Compound  Symmetry  Case  Method  Remark  Result
bare TiN(100) versus amorphous Si3N4 with 4.3 NH2 and 4.3 NH per nm²  -  initial uptake of tricarbonyl(trimethylenemethane)ruthenium after the inhibitor trichloro(propyl)silane (100 Pa; a full layer wherever it stays), precursor at 10 Pa  transition-state theory on optB88-vdW//r2SCAN+rVV10 (no better than guessing on published processes)  r2SCAN+rVV10 missed its lab check on sticking probabilities; first steps on ideal surfaces, not a film's selectivity; one patch of a glass that a learned potential made; the limits are for a further step that takes 1 s or no time; the slab has a lower form; this approach missed its lab check on selectivity; uptake on Si3N4 is rough; uptake on TiN(100) is rough  lower bound on log₁₀(r_TiN(100)/r_Si3N4) at 250 °C 8.9; lower bound on log₁₀(r_TiN(100)/r_Si3N4) at 350 °C 5.3; upper limit of log10 of the uptake rate on TiN(100) over that on Si3N4 at 250 °C 11.1; upper limit of log10 of the uptake rate on TiN(100) over that on Si3N4 at 350 °C 9.0
reaction of TaF5 with SiHCl3 to form Ta(SiCl3)F4 and HF in the gas phase  -  -  ωB97X-D3(BJ)  -  entropy of the singlet transition state relative to the separated reactants at 298 K and 1 bar -171.6 J/(mol K); zero-point vibrational energy contribution to the enthalpy of activation from separated reactants along the singlet path -1.3 kJ/mol
Cl- and NH-capped β-Si3N4(0001) (6.0 and 6.0 sites/nm², respectively)  -  reaction Cl* + SiMe3(NMe2) → NMe2* + SiMe3Cl (SiMe3(NMe2) = (dimethylamino)trimethylsilane), lateral cell area: 1.50 nm²  ωB97M-V//r2SCAN+rVV10  not checked against measurements  reaction energy to the adsorbed products, relative to the separated reactants -0.65 eV; reaction energy including product desorption, relative to the separated reactants -0.29 eV; desorption energy of the gaseous by-product 0.36 eV
an isolated pair of neutral Lu and Au atoms  -  lowest electronic state found, head-on collision, by centre-of-mass energy  scalar-relativistic MP2  not checked against measurements  minimum approach distance at an energy of 1 eV 1.897 angstrom; minimum approach distance at an energy of 3 eV 1.830 angstrom; minimum approach distance at an energy of 10 eV 1.679 angstrom; minimum approach distance at an energy of 30 eV 1.478 angstrom; minimum approach distance at an energy of 100 eV 1.221 angstrom; minimum approach distance at an energy of 300 eV 0.992 angstrom
atomic F adsorbed on Si(100)-(2×1), with one OH and one H on each dimer, and every OH on the same side of the row  -  coverage 0.85 per nm²  ωB97M-V//r2SCAN+rVV10  not checked against measurements; a bond of the surface opens  Ead (negative values indicate attraction to the surface) -3.91 eV; adsorption energy referenced to half a gas-phase F2 molecule -3.09 eV
gas-phase reaction Hf(OMe)4 + NH3 → Hf(NH2)(OMe)3 + MeOH  -  -  transition-state theory on r2SCAN-D4//PBE0-D3(BJ)  not checked against measurements; the saddle lies below the separated products; the barrier from the reactants' complex may be much higher  log10 of the pseudo-first-order rate constant in s⁻¹ at 100 Pa of co-reactant and 200 °C -0.5; log10 of the pseudo-first-order rate constant in s⁻¹ at 100 Pa of co-reactant and 300 °C 0.2; log10 of the pseudo-first-order rate constant in s⁻¹ at 100 Pa of co-reactant and 400 °C 0.7
W (wolfram)  Im-3m, #229  Os substituting for W at the (112) coherent twin boundary  RPBE on r2SCAN geometries  not checked against measurements  E_seg at the site nearest the fault plane, negative for binding -0.430 eV; segregation energy at the lowest-energy site near the fault (negative = bound) -0.520 eV
gas-phase reaction HfF4(NHMe2) → HfF4 + HNMe2  -  -  a collision-limit estimate on r2SCAN-D4//PBE0-D3(BJ)  not checked against measurements  log10 of an upper bound on the high-pressure rate constant in s⁻¹ at 200 °C 5.6; log10 of an upper bound on the high-pressure rate constant in s⁻¹ at 300 °C 7.7; log10 of an upper bound on the high-pressure rate constant in s⁻¹ at 400 °C 9.2
Ta (elemental tantalum)  Im-3m, #229  sheared along [1-10] on (110), cell otherwise free to relax  RPBE  -  Cauchy shear stress at 1.4% shear strain 0.64 GPa; Cauchy shear stress at 3.5% shear strain 1.66 GPa; Cauchy shear stress at 7% shear strain 3.29 GPa; Cauchy shear stress at 8.8% shear strain 3.96 GPa; Cauchy shear stress at 10.5% shear strain 4.36 GPa; Cauchy shear stress at 12.2% shear strain 4.22 GPa
ring-closed C(C(C)(CH3))CHCC(C)CHCH adsorbed on ruthenium (10-11)  -  -  rev-vdW-DF2  -  minimum adsorbate–surface C–Ru distance 1.99 angstrom; maximum C-C bond length within the adsorbate 1.50 angstrom
amorphous oxide with a metal composition of In:Ga:Zn = 1:3:2  -  O atom (neighbours Ga at 1.82 Å (which has 4 O), Ga at 1.83 Å (4 O), Zn at 2.11 Å (4 O)), pristine, quenched model 2, 1 eV broadening, energies calibrated against the measured ZnO peak  r2SCAN with half a core hole  such values missed their lab check; a learned potential made the glass  leading-edge position of the O K-edge XAS at σ_abs = 0.25 Mb 532.39 eV; O K-edge absorption centroid position in the 528–548 eV window 539.17 eV; energy position of peak 1 of 5 in the O K-edge X-ray absorption near-edge structure 534.7 eV; photon energy of O K-edge absorption peak 2 of 5 536.6 eV; O K-edge XANES peak position (peak 3 of 5) 538.8 eV; X-ray absorption peak energy Ep (O K edge, 4th of 5 peaks) 542.6 eV
gas-phase reaction [Sc(SH)3]2 → 2 Sc(SH)3  -  -  a collision-limit estimate on ωB97M(2)//PBE0-D3(BJ)  not checked against measurements  log10 of an upper bound on the high-pressure rate constant in s⁻¹ at 200 °C -5.6; log10 of an upper bound on the high-pressure rate constant in s⁻¹ at 300 °C -1.0; log10 of an upper bound on the high-pressure rate constant in s⁻¹ at 400 °C 2.1
gaseous PbOF  -  name: fluorooxolead  ωB97M-V without VV10//ωB97X-D3(BJ)  not checked against measurements  isotropic static electronic polarizability 6.30 Å³
amorphous oxide with a metal composition of In:Ga:Zn = 1:1:2  -  O atom (neighbours Ga at 1.86 Å (which has 4 O), Zn at 1.93 Å (4 O), Zn at 1.98 Å (4 O), Zn at 2.27 Å (4 O); 2.73 Å from the defect) at an O vacancy (charge 0; the missing O was bonded to 1 Ga and 2 Zn; nearest metals Ga at 1.5 Å, Zn at 1.6 Å, Zn at 1.7 Å, Zn at 3.2 Å and Ga at 3.3 Å)  HSE06 on r2SCAN geometries  such values missed their lab check; a learned potential made the glass  ¹⁷O C_Q -2.65 MHz; quadrupole asymmetry parameter η 0.27
the reaction Ti(NH2)Cl4* → Ti(NH2)Cl3* + Cl* on N/Ti-terminated TiN(100)  -  -  optB88-vdW//rev-vdW-DF2  the same calculation in rev-vdW-DF2 missed its lab check  barrier height from the adsorbed reactant to the transition state 0.70 eV
initially clean Pt(110) after adsorption of 18.4 Cl atoms per nm²  -  reaction Cl(g) → Cl(surface), lateral cell area of 0.87 nm²  rev-vdW-DF2//r2SCAN+rVV10  r2SCAN+rVV10 missed its lab check; a rebuilt layer, which a real surface needn't reach; its electronic state is in doubt; r2SCAN+rVV10's magnetism here may be an artefact  coverage-averaged reaction energy, 0 → this coverage -2.51 eV
clean Si(001)-2x1  -  reaction PH3(g) → PH2* + H* (dissociative adsorption; PH2 goes to the Si atom and H to the As atom) at the two atoms of one dimer (bare Si and bare As), 2.36 nm² slab cell  HSE06-D3(BJ)//r2SCAN+rVV10  not checked against measurements; its electronic state is in doubt; the adsorbed state is at another site  adsorption energy prior to reaction, negative for binding -1.44 eV
zinc-blende gallium monophosphide  -  V_Ga-V_P, charge +2, spin 1, about Cs symmetry, nucleus: P with 3 Ga at 2.35 to 2.36 Å, with the most spin  r2SCAN on HSE06 geometries  the isotropic part lacks core polarization  A_iso(³¹P) 260 MHz; axial hyperfine parameter b of phosphorus-31 (with A∥ = a + 2b) 86.7 MHz
Ti-doped wurtzite Al0.75Sc0.25N with Ti on 12.5% of cation sites and charge-compensating vacancies on 4.17% of cation sites  -  σ = 0, monodomain, single SQS configuration, Al28Sc12Ti6N48  LDA  not checked against measurements  piezoelectric modulus e31 -1.18 C/m2; piezoelectric modulus e15 -0.12 C/m2; clamped-film piezoelectric coefficient e31,f -8.66 C/m2
uncovered (110) face of molybdenum  -  N atom (in H3N2; bonded to H and N, and to 2 Mo of the surface) of the adsorbed product of the step N2H4 → NHNH2* + H* (N2H4 dissociates at a bond to H), adsorbed at an areal density of 0.89/nm²  r2SCAN on r2SCAN+rVV10 geometries  the product may have lower forms  net Bader charge of the nitrogen atom in the ground state -0.92 e; final-state Bader charge of N, including the core-hole charge -0.93 e; adsorbate Bader electron gain in the core-hole state (overstates charge transfer) 0.58
wurtzite Al0.67Sc0.33N co-doped with Mg (4.17% of cation sites) and Ti (4.17% of cation sites)  -  0 GPa, Al28Sc16Ti2Mg2N48 quasirandom supercell, single configuration  HSE06  the same calculation in r2SCAN+rVV10 missed its lab check  square of the thickness-mode electromechanical coupling factor kt 24.4 %
4H-carborundum  P63mc, #186  B_C-B_C, 4H polytype, charge +1, spin 1/2, on the quasi-cubic site of C and the quasi-cubic site of C, about C1 symmetry, nucleus: C with 4 Si at 1.84 to 1.91 Å, 3.12 Å from the atom with the most spin  r2SCAN on HSE06 geometries  probably depends on the cell's size; in a test radical the isotropic part was over 25% off the all-electron value  A_iso(¹³C) 7.78 MHz; ¹³C anisotropic hyperfine parameter b (A∥ = a + 2b) 5.32 MHz
orthorhombic Pca2₁ HfO2  -  (001) film, biaxial in-plane strain of +3%  r2SCAN+rVV10  -  cell volume divided by the number of cation sites 34.57 Å³; mean polar shift of the anions from ideal fluorite positions 0.248 angstrom; mean in-plane stress (tensile positive) 12.2 GPa
amorphous SiO2 film surface with an areal OH density of 4.1/nm²  -  reaction [C2H3O2]* + Hf(OiPr)4 → OiPr* + [C2H3O2]Hf(OiPr)3 (Hf(OiPr)4 = tetraisopropoxohafnium) at a full inhibitor layer of acetic acid (bound by AcOH + OH* → C2H3O2* + H2O; 3.4 per nm²), supercell area 1.45 nm², p_gas = 10 Pa  transition-state theory on r2SCAN+rVV10  not checked against measurements; an unconfirmed saddle; one patch of a glass that a learned potential made; the slab has a lower form; with estimated vibrations  log10 of the forward prefactor in s⁻¹ at 250 °C, with the adsorbed state as the initial state 13.1; base-10 logarithm of the unimolecular rate constant from the adsorbed state in s⁻¹ at 250 °C 5.3
gaseous Mn(EtCp)  -  name: (ethylcyclopentadienyl)manganese  ωB97M-V//ωB97X-D3(BJ)  -  spin multiplicity of the ground state 7
the transition state of the gas-phase protolysis ScCp3 + HI → ScCp2I + CpH  -  singlet path  ωB97X-D3(BJ)  -  imag. freq. (abs. value) 78 cm^-1; q_Hirshfeld (first reactant fragment) -0.09 e
Mg-doped m-Hf0.5Zr0.5O2 (P21/c), 3.12 cat% Mg, with 1.56% compensating O vacancies  -  +2% biaxial strain relative to the polar phase's (001) plane, lowest-energy orientation for this phase, one Zr16Hf15MgO63 SQS cell  PBEsol  not checked against measurements  calculated bandgap (counting any defect levels) 3.8 eV
layered hexagonal (held flat) AlN with Mg on 25% of the cation sites and Ta on 12.5% of the cation sites  -  stress-free, one quasi-random Al30Mg12Ta6N48 cell  r2SCAN+rVV10  not checked against measurements  energy relative to the wurtzite phase 51.3 meV per formula unit
cyclo[CH(SiI)CHCHCHCH]* -> (Cp)* + SiI* on Si-terminated NiSi2(111)  -  -  r2SCAN+rVV10//rev-vdW-DF2  the same calculation in rev-vdW-DF2 missed its lab check  barrier height from the adsorbed reactant to the transition state 0.54 eV
ZrCp(NMe2)3 adsorbed on bare amorphous InGaZnO4  -  coverage 0.86 per nm², reacted: split into ZrC9H17N2 (on O and Zn) and C2H6N (on Ga), 1 Zr-N bond opened  ωB97M-V//r2SCAN+rVV10  not checked against measurements; one small patch, and a learned potential made the glass; other products may be lower  reactive adsorption energy from the gas (negative if exothermic) -4.27 eV
an isolated pair of neutral Kr and Ru atoms  -  lowest electronic state found, relative to the separate atoms  scalar-relativistic Hartree-Fock  not checked against measurements  potential energy of interaction with the atoms 0.3 Å apart 9742.4 eV; potential energy of interaction with the atoms 0.4 Å apart 4617.6 eV; potential energy of interaction with the atoms 0.45 Å apart 3307.4 eV; potential energy of interaction with the atoms 0.5 Å apart 2355.4 eV; potential energy of interaction with the atoms 0.6 Å apart 1290.8 eV; potential energy of interaction with the atoms 0.7 Å apart 772.0 eV
m-zirconium oxide  -  Si_Zr-O_i, charge 0, atom: O with 1 O at 1.46 Å, 1 Si at 1.75 Å and 1 Zr at 2.44 Å, part of the defect  HSE06 ΔSCF on r2SCAN geometries  such values missed their lab check  O 1s core-level binding energy shift relative to the average over O sites in the perfect crystal 2.17 eV